RPBE//r2SCAN+rVV10 gives the etch step (*O)3SiF + HF(g) + NH3(g) → (*O)2SiF2 + *OH + NH3(g) (HF breaking the Si-O back bond, with NH3 as the proton's relay) on α-cristobalite SiO2(101) with a single-silanol density of 4.9 × 10^14 cm⁻² (1.63 nm² cell) (remark: not checked against measurements; a better way to the gas may need less) a product desorption energy of 0.15 eV. r²SCAN predicts that Nb_Hf–Mg_Hf in monoclinic HfO2 [P21/c] (in its lowest form at each charge) (remark: the pair may not be bound; the supercell may bias an open shell's anisotropy; not checked against measurements) has a lowest of the three principal elastic dipole components, charge -3, Fermi level pinned to the VBM (positive = lattice dilation) of -0.7 eV, an intermediate principal double-force moment of the defect (elastic dipole, positive = expansive), charge -3, Fermi level at the top of the valence band of 3.4 eV and a highest principal component of the elastic dipole tensor, P_max (charge state -3, Fermi level at the valence band maximum, positive for expansion of the host) of 14.3 eV.